First-principles data

Task: estimate the r2SCAN meta-GGA result for an In atom (with a share of the trapped electrons; neighbours O at 2.18, 2.19, 2.30, 2.30 and 2.32 Å; nearest metal Ga at 3.15 Å; 3.68 Å from the defect) at interstitial H (charge -1; as a hydroxyl; nearest metals Ga at 2.4 Å, In at 2.5 Å, In at 2.8 Å, In at 3.2 Å and Zn at 3.3 Å) in amorphous InGaZnO4 (cooled at 3 K/ps) (remark: a learned potential made the glass; it may ionize in a larger cell; metals trap two of the electrons, and in HSE06 such forms are almost never as stable as charge +1; includes a lasting rearrangement of the glass).
Answer: gain ΔNs in sphere-integrated s-state occupation, referenced to the same atom in the defect-free system 0.13

Q: What does r2SCAN+rVV10 give for one triplet O2 molecule in H-free amorphous silicon oxycarbide with 9 at.% C (Si₄₂C₁₀O₆₄ model) (site of lowest insertion energy in one supercell, nearest atom of the unperturbed glass 3.08 Å from its center, tightest contact O–O 3.04 Å) (remark: not checked against measurements; the glass is a bond-switching model; the search can miss sites where the gas takes an electron or reacts)?
A: The ΔE_sol (free gas → dissolved state, negative if exothermic) is -0.32 eV and the ΔZPE of dissolution is 0.02 eV.